{"formula": "amorphous InGaZnO4 of low density (5.53 g/cm³)", "case": "Ga atom (bonded to 4 O at 1.82 to 1.88 Å) (the lower in coupling of 2 such), defect-free, quenched sample 1", "xc": "r2SCAN with semicore states", "remark": "such values missed their lab check; a learned potential made the glass; the sign means little, as η is near 1", "quadrupole coupling C_Q of ⁷¹Ga [MHz]": 13.5}